{"formula": "tetragonal PtV", "sg": "P4/mmm", "case": "(101) surface plane, 6.6 Å thick", "xc": "PBEsol", "density of states within about 0.2 eV of the Fermi level [states/eV per atom]": 1.062}
{"formula": "TiMo2", "sg": "P-3m1", "case": "(10-11) surface, 8.9 Å film", "xc": "LDA", "density of states within about 0.2 eV of the Fermi level [states/eV per atom]": 1.274}
{"formula": "monoclinic In3Cu", "sg": "P21/m", "case": "(010) surface plane, 15.8 Å thick", "xc": "PBEsol", "density of states within about 0.2 eV of the Fermi level [states/eV per atom]": 0.410}
{"formula": "orthorhombic Ga4CoIrSc2", "sg": "Amm2", "case": "(010) surface plane, 4.1 Å thick", "xc": "r²SCAN", "density of states within about 0.2 eV of the Fermi level [states/eV per atom]": 0.837}